Formula, Space group, Case, Method, Remark, Result
"In-Ga-Zn oxide (amorphous, 5:1:3 metal atomic ratio)", -, "O atom (neighbours Ga at 1.89 Å (which has 4 O), Zn at 2.02 Å (4 O), In at 2.24 Å (6 O), In at 2.35 Å (5 O); 3.54 Å from the defect) at an O vacancy with one H 3.7 Å away (charge +1; as H on metal; the missing O was bonded to 3 In and 1 Zn; the metals nearest to the vacant site are Zn at 1.6 Å, In at 2.1 Å, In at 2.6 Å, Zn at 3.0 Å and In at 3.0 Å)", r2SCAN ΔSCF, "not checked against measurements; a learned potential made the glass; without the cell's charged background, about 0.2 eV higher per unit of positive charge", O 1s XPS binding energy shift vs. the mean over O atoms in the defect-free film 0.09 eV
Si4O5N2 on Si(001), -, O atom (bonded to 2 Si at 1.64 to 1.65 Å with an angle of 153°; 2.5 Å from the defect's centre; 4.4 Å into the amorphous Si4O5N2 from the other interface) at a Si dangling bond (backed by two N and one O) with added OH (charge 0; 4.2 Å into the amorphous Si4O5N2 from the interface) in a stack, r2SCAN ΔSCF on HSE06 geometries, atoms' shifts narrowly missed their lab check; one small model of the interface, defect-induced shift in the O 1s binding energy of the same atom 0.21 eV
amorphous Ga-Zn mixed oxide with a molar Ga-to-Zn ratio of 1:2, -, "O atom (of a hydroxyl; neighbours Zn at 1.87 Å (which has 4 O), Zn at 1.93 Å (4 O); H at 0.972 Å; 0.97 Å from the defect) at interstitial H (charge +1; as a hydroxyl; nearest metals Zn at 2.4 Å, Zn at 2.5 Å, Ga at 2.6 Å, Zn at 2.7 Å and Ga at 3.4 Å)", HSE06 ΔSCF on r2SCAN geometries, "a learned potential made the glass; includes a lasting rearrangement of the glass; without the cell's charged background, about 0.2 eV higher per unit of positive charge", O 1s XPS binding energy shift vs. the mean over O atoms in the defect-free film 0.84 eV
amorphous Ga-Zn mixed oxide with a molar Ga-to-Zn ratio of 2:1, -, O atom (of those within 4 Å) whose 1s level changes most at an O vacancy holding one H (charge -1; with two electrons trapped on metals), r2SCAN ΔSCF, "not checked against measurements; a learned potential made the glass; without the cell's charged background, about 0.2 eV higher per unit of positive charge; some sites may ionize in a larger cell; some sites include a lasting rearrangement of the glass", "O 1s core-level shift (CLS) from the mean O 1s binding energy of the defect-free film, averaged over the 4 sites with 1 Ga and 2 Zn nearest neighbours -0.86 eV"
"In-Ga-Zn oxide (amorphous, 2:1:3 metal atomic ratio)", -, "O atom (neighbours Zn at 1.92 Å (which has 4 O), Zn at 2.01 Å (5 O), In at 2.03 Å (6 O), In at 2.54 Å (5 O)), pristine, quenched model 4", r2SCAN ΔSCF, not checked against measurements; a learned potential made the glass, O 1s XPS binding energy shift vs. the mean over O atoms in the defect-free film -0.34 eV
"In-Ga-Zn oxide (amorphous, 2:1:2 metal atomic ratio)", -, O atom (of those within 4 Å) whose 1s level changes most at an O vacancy holding one H (charge -1; with two electrons trapped on metals), r2SCAN ΔSCF, "not checked against measurements; a learned potential made the glass; without the cell's charged background, about 0.2 eV higher per unit of positive charge; most sites may ionize in a larger cell; some sites aren't minima in HSE06; some sites include a lasting rearrangement of the glass; most sites are probably less stable than at charge +1", "O 1s core-level shift (CLS) from the mean O 1s binding energy of the defect-free film, averaged over the 3 sites with 1 In and 3 Zn nearest neighbours -0.53 eV"
HfO₂/SiO₂ on strained Si₀.₇₅Ge₀.₂₅(001) lattice-matched in plane to Si, -, O atom (bonded to 2 Si at 1.61 to 1.64 Å with an angle of 141°; 4.1 Å from the defect's centre; 0.8 Å into the amorphous SiO2 from the Si0.75Ge0.25/SiO2 interface at the channel's lower face) at a Si dangling bond (backed by two Ge and one Si) with added Cl (charge 0; 0.1 Å into the Si0.75Ge0.25 from the Si0.75Ge0.25/SiO2 interface at the channel's lower face) in a stack, HSE06 ΔSCF, atoms' shifts narrowly missed their lab check; one small model of the interface; the alloy is an ordered stand-in, "O 1s XPS peak shift on the binding-energy scale, measured from the mean position inside the defect-free amorphous SiO₂ covering the top of the channel -0.63 eV"
HfO₂ on In₃GaZn₂O₈ (both amorphous), -, "O atom (bonded to 1 H at 1.00 Å, 1 Ga at 2.02 Å and 2 In at 2.18 to 2.44 Å; bonded to the added H; 3.0 Å into the amorphous In3GaZn2O8 from the interface) at an O vacancy with added 2 H (charge +4; 2.1 Å into the amorphous In3GaZn2O8 from the interface) in a stack", HSE06 ΔSCF, atoms' shifts narrowly missed their lab check; one small model of the interface; includes a wider rearrangement of the stack; the passivant doesn't stay bonded at the defect, EB − ⟨EB⟩ for O 1s (average taken inside the amorphous In₃GaZn₂O₈ without the defect) 2.53 eV
monoclinic ZrO₂, "P2₁/c, monoclinic", "(V_Zr + Nb_Zr) complex, charge -3, atom: O with 1 Nb at 1.86 Å and 1 Zr at 2.03 Å, 1.9 Å from the defect", HSE06 ΔSCF on r2SCAN geometries, such values missed their lab check, O 1s XPS chemical shift vs. the equivalent site in the defect-free crystal -0.64 eV; O 1s core-level binding energy shift relative to the average over O sites in the perfect crystal -0.89 eV
amorphous In-Ga oxide (In:Ga = 3:1), -, O atom (of those within 4 Å) whose 1s level changes most at an O vacancy (charge +2), LAK ΔSCF on r2SCAN geometries, "not checked against measurements; a learned potential made the glass; without the cell's charged background, about 0.2 eV higher per unit of positive charge; some sites aren't minima in HSE06; some sites include a lasting rearrangement of the glass", "O 1s core-level shift (CLS) from the mean O 1s binding energy of the defect-free film, averaged over the 6 sites with 3 In and 1 Ga nearest neighbours 0.46 eV; O 1s ⟨ΔEb⟩ over the 8 sites with bonds to 4 In (zero at the mean O binding energy of the film without defects) 0.43 eV"
"In-Ga-Zn oxide (amorphous, 1:3:2 metal atomic ratio)", -, "O atom (neighbours Ga at 1.85 Å (which has 4 O), Zn at 1.90 Å (4 O), Zn at 1.91 Å (4 O)), pristine, quenched model 6", r2SCAN ΔSCF, not checked against measurements; a learned potential made the glass, O 1s XPS binding energy shift vs. the mean over O atoms in the defect-free film 0.26 eV
"In-Ga-Zn oxide (amorphous, 3:2:1 metal atomic ratio)", -, "O atom (neighbours Ga at 1.93 Å (which has 4 O), In at 2.04 Å (4 O), In at 2.20 Å (5 O), In at 2.50 Å (5 O); 2.03 Å from the defect) at an O vacancy (charge +2; the missing O was bonded to 1 In, 1 Ga and 1 Zn; nearest metals Ga at 2.1 Å, Zn at 2.1 Å, In at 2.2 Å, Ga at 3.1 Å and Ga at 3.3 Å)", HSE06 ΔSCF on r2SCAN geometries, "not checked against measurements; a learned potential made the glass; without the cell's charged background, about 0.2 eV higher per unit of positive charge", O 1s XPS binding energy shift vs. the mean over O atoms in the defect-free film 1.08 eV
amorphous In-Ga oxide (In:Ga = 2:1), -, "O atom (of a hydroxyl; neighbours In at 2.09 Å (which has 5 O), In at 2.14 Å (6 O), In at 2.55 Å (6 O); H at 0.992 Å; 0.99 Å from the defect) at interstitial H (charge +1; as a hydroxyl; nearest metals In at 2.5 Å, In at 2.5 Å, In at 2.8 Å, In at 3.0 Å and In at 3.1 Å)", r2SCAN ΔSCF, "a learned potential made the glass; without the cell's charged background, about 0.2 eV higher per unit of positive charge", O 1s XPS binding energy shift vs. the mean over O atoms in the defect-free film 1.57 eV
amorphous In-Ga mixed oxide with a molar In-to-Ga ratio of 1:5, -, "O atom (neighbours Ga at 1.85 Å (which has 4 O), Ga at 1.87 Å (3 O), Ga at 1.92 Å (4 O); 2.62 Å from the defect) at an O vacancy holding two H (charge 0; as two H on metals; the missing O was bonded to 3 Ga; nearest metals Ga at 1.9 Å, Ga at 2.0 Å, Ga at 2.1 Å, Ga at 3.7 Å and Ga at 3.9 Å)", LAK ΔSCF on r2SCAN geometries, not checked against measurements; a learned potential made the glass, O 1s XPS binding energy shift vs. the mean over O atoms in the defect-free film 0.58 eV
SiO₂ on polar 4H-SiC surfaces, -, O atom (bonded to 2 Si at 1.61 to 1.62 Å with an angle of 156°; 3.1 Å from the defect's centre; 2.0 Å into the amorphous SiO2 from the interface at the C face (000-1) of 4H-SiC) at a C dangling bond (backed by three Si) with P in place of the C (charge 0; 0.3 Å into the 4H-SiC from the interface at the C face (000-1) of 4H-SiC) in a stack, HSE06 ΔSCF, atoms' shifts narrowly missed their lab check; one small model of the interface, EB − ⟨EB⟩ for O 1s (average taken inside the amorphous SiO₂ without the defect) -0.40 eV
2H-WSe₂, -, "(O_Se + Nb_W) complex, 2H polytype, at the measured lattice, charge -1, atom: O with 2 W at 2.06 Å and 1 Nb at 2.11 Å, part of the defect", PBEsol ΔSCF on r2SCAN geometries, such values missed their lab check, O 1s binding energy minus that of oxygen substituting for selenium in charge state 0 -0.64 eV